Simulation summary

Cd substituting for Mg in MgScIrPt in P4mm (1 in 8) was studied in r2SCAN, where its lattice constant a equals 3.241 Å, its lattice constant c equals 6.158 Å, its mean distance from the doped site to its 14 nearest neighbours equals 2.957 Å and its change in volume per atom equals 0.699 %.
In substituting for Tl in Na2YTlBr6 in R3 (1 in 4) was studied in HSE06, where its lattice constant a equals 7.568 Å, its lattice constant c equals 20.77 Å, its mean distance from the doped site to its 6 nearest neighbours equals 3.343 Å and its change in volume per atom equals -0.111 %.
Within r2SCAN+rVV10, a substitutional Se impurity at the Ge site in hexagonal GeSb₄Te₇ in P-3m1, trigonal (1-in-4 replacement) is found to have a lattice constant a of 4.280 Å, a lattice constant c of 23.84 Å, a mean distance from the doped site to its 6 nearest neighbours of 3.036 Å and a change in volume per atom of -0.597 %.
A substitutional Se impurity at the I site in Na₂TcI₆ in R-3, rhombohedral (1-in-24 replacement) was studied in r2SCAN+rVV10, where its lattice constant a equals 7.518 Å, its lattice constant c equals 18.68 Å, its mean distance from the doped site to its 3 nearest neighbours equals 2.932 Å and its change in volume per atom equals -0.634 %.
A substitutional Hf impurity at the Sc site (site 2 of 2) in MgSc₄Ag₅ in P4/mmm, tetragonal (1-in-16 replacement) was studied in r2SCAN, where its lattice constant a equals 3.395 Å, its lattice constant c equals 17.01 Å, its mean distance from the doped site to its 8 nearest neighbours equals 2.906 Å and its change in volume per atom equals 0.021 %.
Ta substituting for V in Ti2VFe in P4/mmm (1 in 8) was studied in r2SCAN, where its lattice constant a equals 2.950 Å, its lattice constant c equals 6.466 Å, its mean distance from the doped site to its 14 nearest neighbours equals 2.882 Å and its change in volume per atom equals 1.175 %.
Within PBEsol, a (11-20) film of NiCuAl₃ (thickness: approx. 8 Å) is found to have a lattice constant a of 4.793 Å, a lattice constant b of 10.24 Å, a mean distance to the nearest neighbour of 2.434 Å and a height between the outermost atoms of 7.028 Å.
ZrSiP2 in Pm was studied in r2SCAN, where its lattice constant a equals 3.719 Å, its lattice constant b equals 3.637 Å, its lattice constant c equals 5.347 Å and its β of the conventional cell equals 110.0 °.
Within r2SCAN, a substitutional B impurity at the Ge site in BaSrGeS₄ in P2₁/m, monoclinic (12.5% B substitution) is found to have a lattice constant a of 6.768 Å, a lattice constant b of 6.696 Å, a lattice constant c of 8.594 Å, a mean distance from the doped site to its 4 nearest neighbours of 1.963 Å and a change in volume per atom of -1.559 %.
Within r2SCAN, a substitutional Si impurity at the Ga site in Mg₈Ga in I4/mmm, tetragonal (1-in-8 replacement) is found to have a lattice constant a of 9.386 Å, a lattice constant c of 4.388 Å, a mean distance from the doped site to its 12 nearest neighbours of 3.062 Å and a change in volume per atom of -0.258 %.
Within PBEsol, a substitutional Pt impurity at the Co site in Ru₂IrCo in P-6m2, hexagonal (12.5% Pt substitution) is found to have a lattice constant a of 2.676 Å, a lattice constant c of 16.74 Å, a mean distance from the doped site to its 12 nearest neighbours of 2.640 Å and a change in volume per atom of 1.047 %.
Within r2SCAN, Ca2Au3Zn6 in P-62m is found to have a lattice constant a of 7.714 Å, a lattice constant c of 4.107 Å, a density of 8.343 g/cm³, a mean distance to the nearest neighbour of 2.660 Å and a shortest distance between two atoms of 2.524 Å.
Within r2SCAN, Ti4CuAl3 in P3m1 is found to have a lattice constant a of 2.876 Å and a lattice constant c of 17.94 Å.
AgAs2 in P21/c was studied in r2SCAN, where its lattice constant a equals 6.417 Å, its lattice constant b equals 5.492 Å and its lattice constant c equals 8.442 Å.
MoCr₄ in I4/m, tetragonal was studied in r2SCAN, where its lattice constant a equals 6.495 Å, its lattice constant c equals 2.908 Å, its density equals 8.229 g/cm³, its mean distance to the nearest neighbour equals 2.487 Å and its shortest distance between two atoms equals 2.472 Å.
Within r2SCAN, ZrInAl₂ in I-4m2, tetragonal is found to have a lattice constant a of 4.034 Å, a lattice constant c of 9.327 Å, a density of 5.690 g/cm³, a mean distance to the nearest neighbour of 2.852 Å and a shortest distance between two atoms of 2.852 Å.
Within r2SCAN, AlAsO₄ in Cmmm, orthorhombic is found to have a lattice constant a of 5.993 Å, a lattice constant b of 6.338 Å and a lattice constant c of 2.827 Å.
Within r2SCAN, a substitutional Pb impurity at the In site in SrAu₂In in R-3m, rhombohedral (1-in-8 replacement) is found to have a lattice constant a of 4.785 Å, a lattice constant c of 15.40 Å, a mean distance from the doped site to its 6 nearest neighbours of 2.942 Å and a change in volume per atom of 0.282 %.
Within r2SCAN, a substitutional P impurity at the Se site (site 3 of 4) in ordered Cd₀.₇₅Hg₀.₂₅Se in Pm, monoclinic (25% P substitution) is found to have a lattice constant a of 7.094 Å, a lattice constant b of 4.222 Å, a lattice constant c of 7.452 Å, a mean distance from the doped site to its 4 nearest neighbours of 2.515 Å and a change in volume per atom of -3.949 %.
Within PBEsol, Cs2MnFeC6N6 in I4/mmm is found to have a lattice constant a of 7.012 Å and a lattice constant c of 9.916 Å.
A substitutional Br impurity at the Se site (site 3 of 4) in ordered InTe₀.₃₇₅Se₀.₅S₀.₁₂₅ in P3m1, trigonal (1-in-12 replacement) was studied in r2SCAN+D3(BJ), where its lattice constant a equals 4.152 Å, its lattice constant c equals 34.28 Å, its mean distance from the doped site to its 3 nearest neighbours equals 2.866 Å and its change in volume per atom equals 1.339 %.
A substitutional Ir impurity at the Co site (site 2 of 4) in Co₃Pd₂ in P-6m2, hexagonal (5.56% Ir substitution) was studied in r2SCAN, where its lattice constant a equals 2.647 Å, its lattice constant c equals 21.09 Å, its mean distance from the doped site to its 12 nearest neighbours equals 2.667 Å and its change in volume per atom equals 0.815 %.
Pd₃AgTe in P2₁/m, monoclinic was studied in r2SCAN, where its lattice constant a equals 4.923 Å, its lattice constant b equals 4.776 Å, its lattice constant c equals 7.566 Å, its density equals 10.73 g/cm³, its mean distance to the nearest neighbour equals 2.721 Å and its β of the conventional cell equals 105.3 °.
Within r2SCAN, N substituting for O (site 4 of 8) in NbWV2O8 in Cm (1 in 24) is found to have a lattice constant a of 12.37 Å, a lattice constant b of 3.877 Å, a lattice constant c of 6.585 Å, a mean distance from the doped site to its 4 nearest neighbours of 2.015 Å and a change in volume per atom of -0.516 %.
Cd2Hg2S3Te in Pm was studied in r2SCAN, where its lattice constant a equals 7.023 Å, its lattice constant b equals 4.289 Å and its lattice constant c equals 7.445 Å.
A substitutional F impurity at the Cl site in RbMgRhCl₆ in P312, trigonal (1-in-18 replacement) was studied in HSE06, where its lattice constant a equals 6.267 Å, its lattice constant c equals 7.367 Å, its mean distance from the doped site to its 2 nearest neighbours equals 2.012 Å and its change in volume per atom equals -2.953 %.
A substitutional Hg impurity at the In site in MgLaZnIn in F-43m, cubic (12.5% Hg substitution) was studied in r2SCAN, where its lattice constant a equals 7.314 Å, its mean distance from the doped site to its 8 nearest neighbours equals 3.140 Å and its change in volume per atom equals -0.346 %.
A substitutional Zn impurity at the Ga site (4-fold site) in Y₂PdGa₂ in C2/m, monoclinic (12.5% Zn substitution) was studied in r2SCAN, where its lattice constant a equals 10.64 Å, its lattice constant b equals 4.303 Å, its lattice constant c equals 10.53 Å, its mean distance from the doped site to its 4 nearest neighbours equals 2.638 Å and its change in volume per atom equals -0.130 %.
Within r2SCAN, a substitutional Zn impurity at the Sn site in Zr₅SnSb₂ in C2/c, monoclinic (1-in-4 replacement) is found to have a lattice constant a of 12.53 Å, a lattice constant b of 11.20 Å, a lattice constant c of 5.626 Å, a mean distance from the doped site to its 10 nearest neighbours of 2.891 Å and a change in volume per atom of -1.192 %.
Nb₃WV₂C₆ in Pm, monoclinic was studied in r2SCAN, where its lattice constant a equals 5.361 Å, its lattice constant b equals 3.086 Å and its lattice constant c equals 7.509 Å.
A substitutional P impurity at the Cu site in stannite-type Cu₂CdSnSe₄ (25% P substitution) was studied in r2SCAN, where its lattice constant a equals 5.789 Å, its lattice constant c equals 12.23 Å, its mean distance from the doped site to its 4 nearest neighbours equals 2.632 Å and its change in volume per atom equals 3.642 %.
Within r2SCAN, Ti₂WAgAl₈ in P4mm, tetragonal is found to have a lattice constant a of 4.017 Å and a lattice constant c of 11.53 Å.